DFT results

Formula & Symmetry & System & Theory & Relaxation volume in a 240-site supercell [Å3] & Shortest defect–Cu distance [angstrom] & Q$_{Bader}$(Ru), defect atom [e] \\
\hline
CuAl & C2/m & Ru-on-Al substitution, 4i Wyckoff site of Al, closest atom Cu at a distance of 2.43 Å, unit cell with β = 125° & r²SCAN & -1.2 & 2.58 & -1.48 \\